Computed values

Crystal & System & Method & Remark & Result \\
\hline
clean tungsten (110) surface & reaction Ru(C6H6)(chd) → C12H13Ru* + H* (by C-H scission; Ru(C6H6)(chd) = (benzene)(1,3-cyclohexadiene)ruthenium), cell footprint 1.13 nm², gas pressure set to 10 Pa & transition-state theory on optB88-vdW//r2SCAN+rVV10 & r2SCAN+rVV10 missed its lab check on sticking probabilities & log10 kr (reverse reaction, kr in s⁻¹) at 250 °C -3.6; decadic logarithm of the reaction probability per incident molecule at 250 °C 0.0 \\
clean ruthenium (0001) surface & reaction [C4H9O3P]H* + HfCp(NMe2)3 → [C4H9O3P]Hf(C5H5)(NMe2)2* + HNMe2 (HfCp(NMe2)3 = (cyclopentadienyl)tris(dimethylamido)hafnium) at a full inhibitor layer of butylphosphonic acid (bound by BuPO3H2 → PC4H10O3* + ½ H2; 5.7 per nm²), less one molecule per cell,, cell footprint 1.57 nm², gas pressure set to 10 Pa & transition-state theory on optB88-vdW//r2SCAN+rVV10 & not checked against measurements; a spectator ligand has slipped on or left its metal; an unconfirmed saddle; the reference layer relaxed to a lower form; with estimated vibrations & log10 kr (reverse reaction, kr in s⁻¹) at 250 °C 12.0 \\